Simulation summary

C5H8Cl8Ta2O5 in P2_1/c by rVV10 (remark: doubtful) -> CBM effective mass 6.83 m₀
BaCa2Sn in Cmcm, biaxially strained by -0.8% in the (001) plane by r²SCAN -> mean density of states in a window of roughly ±0.2 eV centred on EF 0.372 states/eV per atom, energy relative to the unstrained structure 0.617 meV per atom, average in-plane normal stress (+ tensile, − compressive) -0.302 GPa
Ga2SiSe in I-42d by HLE16 -> CBM effective mass 0.11 m₀
VMo2O8 in P-3m1 by PBEsol -> volume 15.1 Å3/atom
MgCrFe2B4 in Pmmm by SOGGA (remark: doubtful: it includes the strain energy of another functional's geometry) -> formation enthalpy -0.41 eV/atom
C10H10Fe in P2_1/c, at 2 GPa by r2SCAN+D3(BJ) -> CBM effective mass 4.39 m₀
C48H20Cl4 in P-1 by PET-MAD-S 1.6+D3(BJ) (machine-learned potential) (remark: doubtful: the cell isn't fully relaxed; without LO-TO splitting) -> top zone-centre optical mode 3235 cm-1
Sr3LaRuZnO8 in Amm2, biaxially strained by -0.8% in the (100) plane by r²SCAN -> total magnetic moment per atom 0.21 μB per atom
In4SiGeS10 in P1 by HSE06 -> CBM effective mass 0.33 m₀
Lu2Cr2C3 in C2/m, +1.6% biaxial strain in the (100) plane, other dimensions held by r²SCAN (remark: doubtful: the average over energy may be far from the value at the Fermi level itself, and can even change the other way) -> mean density of states in a window of roughly ±0.2 eV centred on EF 0.594 states/eV per atom
Ti5In2 in C2/m, -3% uniaxial strain along [001] by r²SCAN -> volume 18.1 Å3/atom
HgAt2 in I-42d by HISS -> Debye temperature derived from elastic moduli 68.95 K
Ti6Y2N in P-3m1 by HSE03 -> lowest Γ-point phonon frequency excluding acoustic modes (imaginary reported as negative) 108.4 cm-1
Rb4TeSSe4 in Cm, biaxially strained by +1.6% in the (100) plane by DD-RSH-CAM -> theoretical lowest direct band-gap energy E_dir 2.351 eV
barium hexafluoronickelate(IV) in R-3m, biaxially strained by +4.5% in the (0001) plane by r²SCAN -> volume 14.4 Å3/atom
Si3H10Cl2N2O4 in P-1 by rVV10 -> bulk modulus K 16 GPa
Ru2Te in P6_3/mmc by r²SCAN -> mean density of states in a window of roughly ±0.2 eV centred on EF 0.943 states/eV per atom, Hill-averaged shear modulus GH 50.74 GPa, E_Hill 139.4 GPa, C11 263.1 GPa, C12 186.9 GPa, C13 134.3 GPa
Cr2Se3 in P-31c by r²SCAN -> formation enthalpy -0.83 eV/atom [measured: Cr2Se3 (phase not stated): formation enthalpy = -268 kJ/mol (derived from transport rate data, chemical transport rates)]
Cs3NbO2S2 in Imm2 by HSE06 -> theoretical lowest direct band-gap energy E_dir 4.087 eV
CoNiP in P4/nmm by LDA (remark: doubtful: the average over energy may be far from the value at the Fermi level itself, and can even change the other way) -> mean density of states in a window of roughly ±0.2 eV centred on EF 0.214 states/eV per atom
Pd4Cu3Ga in Cmmm, Cmmm ordering, 33% unlike pairs by rMS-RPBEl -> theoretical band gap 0.00 eV
Ta3NbFe4Co4Ga4 in P-43m, at 2 GPa by BEEF-vdW -> total magnetic moment per atom 0.25 μB per atom
Y2Pt2In in P4/mbm, biaxially strained by +3% in the (001) plane by r2SCAN+SOC (remark: doubtful) -> mean density of states in a window of roughly ±0.2 eV centred on EF 0.471 states/eV per atom
LiAuH2S2 in Pm by PBEsol -> theoretical lowest direct band-gap energy E_dir 0.714 eV